crystal  symmetry  case  theory  remark  result
ordered Hf0.5Zr0.5O2  No. 7  Al–Ti complex (AlHf–TiHf), polar orthorhombic phase, Hf and Zr in alternate (001) planes, charge 0, spin 1/2, about C1 symmetry, nucleus: O with 1 Al at 2.02 Å, 1 Hf at 2.05 Å, 1 Zr at 2.19 Å and 1 O at 2.26 Å, 2.26 Å from the atom with the most spin  r2SCAN on HSE06 geometries  a lower, rearranged state exists  quadrupole coupling eQVzz/h of ¹⁷O -2.93 MHz; net spin on the atom (in its Voronoi cell) 0.249 electrons
monoclinic ZrO2  P21/c  Os on Zr's site, charge +3, spin 1/2, about C1 symmetry, nucleus: O with 1 Os at 1.94 Å and 3 Zr at 2.25 to 2.41 Å, 1.94 Å from the atom with the most spin  r2SCAN on HSE06 geometries  -  quadrupole coupling eQVzz/h of ¹⁷O -5.96 MHz; net spin on the atom (in its Voronoi cell) 0.050 electrons
β-Ga2O3  -  Hf–vacancy complex (HfGa–VGa), charge 0, spin 1, on the Ga site with 4 O at a mean 1.84 Å and the Ga site with 4 O at a mean 1.84 Å, about C2h symmetry, nucleus: O with 4 Ga at 1.88 to 2.10 Å, 2.77 Å from the atom with the most spin, mean of 4 alike  r2SCAN on HSE06 geometries  -  quadrupole coupling eQVzz/h of ¹⁷O -2.16 MHz; net spin on the atom (in its Voronoi cell) 0.029 electrons
bixbyite In2O3  Ia-3  Tc on In's site, charge +1, spin 3/2, on the In site with 6 O at a mean 2.18 Å, about S6 symmetry, nucleus: O with 4 In at 2.12 to 2.24 Å, 4.01 Å from the atom with the most spin, mean of 6 alike  r2SCAN on HSE06 geometries  -  quadrupole coupling eQVzz/h of ¹⁷O 1.58 MHz; net spin on the atom (in its Voronoi cell) 0.001 electrons
sapphire (Al2O3)  -  Ga–Si complex (GaAl–SiAl), charge 0, spin 1/2, about C3 symmetry, nucleus: O with 4 Al at 1.82 to 2.02 Å, 4.17 Å from the atom with the most spin, mean of 3 alike  PBEsol on HSE06 geometries  this charge is never the stable one; the sign means little, as η is near 1  quadrupole coupling eQVzz/h of ¹⁷O 2.04 MHz
MgO (magnesium oxide)  -  Fe atom occupying a Mg lattice site (FeMg), charge +2, spin 2, about D4h symmetry, nucleus: O with 1 Fe at 1.90 Å and 5 Mg at 2.14 to 2.39 Å, 1.9 Å from the atom with the most spin, mean of 4 alike  r2SCAN on HSE06 geometries  -  quadrupole coupling eQVzz/h of ¹⁷O -4.81 MHz; net spin on the atom (in its Voronoi cell) 0.046 electrons
ferroelectric orthorhombic HfO2  -  Mg–N complex (MgHf–NO), charge +2, spin 1/2, on the O site with 3 Hf at a mean 2.10 Å, about C1 symmetry, nucleus: O with 4 Hf at 2.12 to 2.28 Å, 2.55 Å from the atom with the most spin  r2SCAN on HSE06 geometries  the electron may be partly the host's own  quadrupole coupling eQVzz/h of ¹⁷O -1.44 MHz; net spin on the atom (in its Voronoi cell) 0.017 electrons
rutile GeO2  -  vanadium atom occupying a Ge lattice site, charge -1, spin 1, about D2h symmetry, nucleus: O with 3 Ge at 1.87 to 1.92 Å, 3.94 Å from the atom with the most spin, mean of 8 alike  r2SCAN on HSE06 geometries  -  quadrupole coupling eQVzz/h of ¹⁷O 7.78 MHz; net spin on the atom (in its Voronoi cell) 0.001 electrons